Calculated properties

- InGa5P2As4 [Cm], neutral Ga vacancy (site 4 of 5), 36-atom cell, from the pure elements: HSE06 hybrid DFT (remark: doubtful: it includes the strain energy of another functional's geometry) formation enthalpy 4.46 eV
- Ga8 Mg2 Pd1 [Cmmm], Pb at the Ga position (site 1 of 3), 1 in 24: DFT (PBEsol) substitutional energy 0.37 eV
- Al3 Hf3 Pd1 Rh2(10-10) surface [P-62m], 18.5 Å film: HSE06 hybrid DFT electronic DOS in a window of about ±0.2 eV centered on the Fermi energy 0.459 states/eV per atom
- MnFe7Pd6Ni2 [C2]: r2SCAN meta-GGA electronic DOS in a window of about ±0.4 eV centered on the Fermi energy 0.652 states/eV per atom, near-EF spin polarization -61.26 %, largest local magnetic moment (spin contribution) 3.929 μ_B